Task: estimate the BEEF-vdW result for an Au dopant on a Mg site in MgTi4InC2 in #187 (on 1 of 4 sublattice sites).
Answer: ΔE_sub -0.96 eV

Q: What does v2-sregTM give for a Ga dopant on an Al site (site 1 of 3) in Sr4CaAl9 in #166 (11.1% Ga-doped)?
A: The DOS within ~0.4 eV of EF is 0.453 states/eV per atom.

Task: estimate the AM05 result for the (100) surface of Zr2AuC in Cmcm (4.9 Å film).
Answer: DOS within ~0.2 eV of EF 0.708 states/eV per atom

Task: estimate the HSE result for the BaCuBiTe3 (0 1 0) surface in #11 (t_film = 4.4 Å).
Answer: conduction band minimum below the vacuum level 3.05 eV

Q: What does r²SCAN give for a neutral H interstitial in Hf6TiC7 in #166 (42-atom supercell)?
A: The maximum host-atom displacement is 0.113 Å.

Q: What does r²SCAN give for a Sb dopant on a Mg site in MgVO3 in #63 (25% Sb-doped)?
A: The total spin magnetic moment of the cell is 5 Bohr magnetons and the highest spin magnetic moment among all atomic sites is 1.459 Bohr magnetons.

Task: estimate the rVV10 result for a neutral Sn vacancy (site 1 of 2) in Sn2WMoS8 in P3m1 (36-atom cell).
Answer: calculated HOMO-LUMO gap 0.000 eV

Q: What does WC give for Hf2TaMoGe2 in #26 (remark: doubtful: it includes the strain energy of another functional's geometry)?
A: The E_mix (ref. HfMoGe and HfTaGe, both Pnma) is -42.61 meV atom⁻¹.

Task: estimate the r²SCAN result for a neutral H vacancy in K2LiAlH6 in Fm-3m (40-atom cell).
Answer: total spin magnetic moment of the cell 0.999 Bohr magnetons and highest spin magnetic moment among all atomic sites 0.072 Bohr magnetons

Task: estimate the HISS result for the (010) surface of Ba2N2At in C2/c (8.8 Å film).
Answer: conduction band minimum below the vacuum level 1.42 eV

Q: What does GGA-PBEsol give for a neutral Cd vacancy (site 1 of 2) in Cd2Zn5S7 in R3m (42-atom cell) (remark: doubtful: the moment doesn't fit the electron count, so bands are partly filled on this k-mesh)?
A: The calculated widest band gap in the vicinity of the Fermi level is 1.296 eV and the calculated HOMO-LUMO gap is 0.000 eV.

Task: estimate the HSEsol result for the Y3Au2Zn (1 1 0) surface in #123 (t_film = 10.1 Å).
Answer: electron work function 3.51 eV

Task: estimate the HSE result for the Hf2PdCu2 (1 0 0) surface in #127 (t_film = 6.8 Å).
Answer: electron work function 3.73 eV

Task: estimate the GGA-PBEsol result for Mg substituting for Al (site 1 of 2) in defect chalcopyrite CdAl2Se4 in I-4 (1 in 10).
Answer: ΔE_sub 0.95 eV

Q: What does r²SCAN+D3(BJ) give for an In dopant on a Sr site (6-fold site) in tristrontium silicate in #130 (on 1 of 12 sublattice sites)?
A: The total spin magnetic moment of the cell is 1 Bohr magnetons and the highest spin magnetic moment among all atomic sites is 0.183 Bohr magnetons.

Task: estimate the vdW-DF2 result for the LuPb2 (1 0 0) surface in #139 (t_film = 9.6 Å).
Answer: DOS within ~0.2 eV of EF 1.015 states/eV per atom

Task: estimate the HSE12s result for AuCrTe2 in #166.
Answer: highest spin magnetic moment among all atomic sites 3.455 Bohr magnetons

Task: estimate the EAM (force field) result for Ti2TaCo3 in #123 (remark: doubtful: it relaxed to a cell whose proportions differ from the given one's by over 8%).
Answer: arithmetic mean of the Voigt and Reuss shear moduli 44.64 GPa, polycrystalline Young's modulus (Hill) 121.4 GPa, second-order elastic constant C11 194.9 GPa, second-order elastic constant C12 88.45 GPa, second-order elastic constant C13 148.1 GPa and second-order elastic constant C33 180.8 GPa

Q: What does HSE give for a (111) slab of platinum (about 9 Å thick, with palladium in place of the outermost platinum)?
A: The calculated band-gap energy is 0.00 eV.

Task: estimate the PET-OMat-S (machine-learned potential) result for Nb2Co3Ir3 in #69.
Answer: arithmetic mean of the Voigt and Reuss shear moduli 155.6 GPa, polycrystalline Young's modulus (Hill) 389.3 GPa, largest normal-mode wavenumber at the simulation cell's Brillouin-zone center 228.6 cm⁻¹, E_mix (ref. NbIr3 and NbCo3, both Pm-3m) 5.547 meV atom⁻¹, Poisson's ratio (Voigt–Reuss–Hill average) 0.251 and polycrystalline longitudinal sound velocity 5.757 km/s

Task: estimate the HSE12 result for Y2Se2Te in #71.
Answer: calculated band-gap energy 2.49 eV

Q: What does GGA-PBEsol give for CsClF in I4/mmm?
A: The compression modulus is 20 GPa.

Q: What does GGA-PBEsol give for the ordered CdS0.5Se0.5 (1 0 0) surface in #59 (t_film = 9.7 Å)?
A: The electron work function is 4.96 eV.

Task: estimate the r²SCAN result for ZrTaAlC in #186.
Answer: lattice parameter along the a axis 3.179 Å, lattice parameter c 14.29 Å, theoretical density 8.261 g cm⁻³, mean nearest-neighbour distance 2.383 Å and minimum distance between any two atoms 2.182 Å